LAK on r2SCAN geometries predicts that an O atom (neighbours Ga at 1.82 Å (which has 3 O), Ga at 1.94 Å (5 O), In at 2.08 Å (6 O); 2.68 Å from the defect) at interstitial H (charge -1; as H on metal; nearest metals Ga at 1.6 Å, Zn at 1.7 Å, In at 3.3 Å, Ga at 3.4 Å and In at 3.4 Å) in a-InGaZnO₄ at a low density of 5.24 g/cm³ (remark: such values missed their lab check; a learned potential made the glass; usually not the lowest form at this charge) has a ¹⁷O NMR quadrupolar coupling parameter C_Q of 3.71 MHz and an EFG asymmetry parameter η of 0.78.